DFT results

Calculations on the reaction NH2* + aniline → NHPh* + NH3 (surface group's replacement) on α-cristobalite SiO2(101) with 4.9 NH2 per nm² (1.63 nm² cell) with HSE06-D3(BJ)//r2SCAN+rVV10 (remark: the surface is metastable, as it has a lower form) yield a calculated thin-slab band gap including surface states before the reaction of 6.01 eV, a highest occupied level of the slab relative to the vacuum level before the reaction of -6.71 eV, a vacuum-referenced LUMO level of the slab prior to the reaction of -0.71 eV, a calculated thin-slab band gap with surface states for the product surface after any gaseous product has desorbed of 4.62 eV, a highest occupied orbital energy E_HOMO of the reacted slab (vacuum level at zero, any gaseous product desorbed) of -5.49 eV and a slab LUMO energy relative to vacuum after the reaction step (any gaseous product removed) of -0.87 eV. Calculations on the reaction N-H* + Zr(NMe2)4 → N-Zr(NMe2)3* + HNMe2 (first ligand exchange) on NH2- and H-passivated Si(100)-2×1 with one of each per dimer, lined up on opposite sides of the dimer row (1.18 nm² cell) with HSE06-D3(BJ)//r2SCAN+rVV10 (remark: its k-points omit Γ, so the gap may be too wide) yield a calculated thin-slab band gap including surface states before the reaction of 1.96 eV, a highest occupied level of the slab relative to the vacuum level before the reaction of -4.82 eV, a vacuum-referenced LUMO level of the slab prior to the reaction of -2.85 eV, a calculated HOMO–LUMO gap of the thin slab at the TS (including surface states) of 1.98 eV, a calculated thin-slab band gap with surface states for the product surface after any gaseous product has desorbed of 1.97 eV and a highest occupied orbital energy E_HOMO of the reacted slab (vacuum level at zero, any gaseous product desorbed) of -4.38 eV. With HSE06-D3(BJ)//r2SCAN+rVV10, we obtain for the etch step (*N)2SiF2 + CF4(g) → (*N)SiF3 + *N(CF3) (CF4 breaking the Si-N back bond; once the site has reacted with 1 HF) on amorphous Si3N4 with F and NH surface densities of 4.3 and 4.3 nm⁻², respectively (at the Si that starts bonded to F at 1.58, F at 1.58, N at 1.72 and N at 1.74 Å, whose 1.72 Å bond breaks, 1.16 nm² cell) (remark: its edge-sharing tetrahedra may be unusually reactive; one patch of a glass that a learned potential made; one site of one small amorphous model; the surface is metastable, as it has a lower form) a calculated electronic gap of the thin slab model with surface-bound products, counting surface states of 5.06 eV. With HSE06-D3(BJ)//r2SCAN+rVV10, we obtain for the reaction CH3* + H* → CH4(g) (recombinative desorption) at the two atoms of one dimer (Ge-CH3 and Ge-H) on otherwise Cl-covered Si(001)-2×1 (2.36 nm² cell) (remark: its k-points omit Γ, so the gap may be too wide) a calculated thin-slab band gap including surface states before the reaction of 2.29 eV, a highest occupied level of the slab relative to the vacuum level before the reaction of -6.55 eV, a vacuum-referenced LUMO level of the slab prior to the reaction of -4.26 eV, a calculated HOMO–LUMO gap of the thin slab at the TS (including surface states) of 2.03 eV, a calculated thin-slab band gap with surface states for the product surface after any gaseous product has desorbed of 1.65 eV and a highest occupied orbital energy E_HOMO of the reacted slab (vacuum level at zero, any gaseous product desorbed) of -6.52 eV. Calculations on the etch step ClF3(g) → ClF2 (on 1 Ge) + F (on 1 Ge) (ClF3 breaking its Cl-F bond) on adsorbate-free Ge(100)-p(2×2) with tilted Ge–Ge dimers (1.28 nm² cell) with HSE06-D3(BJ)//r2SCAN+rVV10 (remark: its k-points omit Γ, so the gap may be too wide) yield a calculated band gap of the thin slab before the reaction step, including surface states of 0.75 eV, a highest occupied level of the slab relative to the vacuum level before reaction of -5.09 eV, an E_LUMO − E_vac of the slab before reaction of -4.34 eV and a calculated electronic gap of the thin slab model with surface-bound products, counting surface states of 0.84 eV. Calculations on the etch step (*C)3SiH + NF2(g) → (*C)3Si• + NHF2(g) (NF2• taking H) on 4H-SiC(0001), with one H on each top Si atom (0.98 nm² cell) with r2SCAN+rVV10 (remark: on the hexagonally stacked one of this polytype's two terraces) yield a calculated band gap of the thin slab before the reaction step, including surface states of 2.84 eV, a calculated HOMO–LUMO gap of the thin slab at the transition state, including surface states of 1.41 eV and a calculated electronic band gap of the thin slab model at the end of the step, including surface states, with any evolved gas removed of 1.74 eV.